Simulation summary

At the DD-RSH-CAM level, B substituting for Zr (B_{Zr}) in polar orthorhombic ZrO2 shows a nearest-neighbor B-O distance (charge state -1) of 1.36 Å and a B displacement from the ideal lattice site, charge state -1 of 1.30 Å.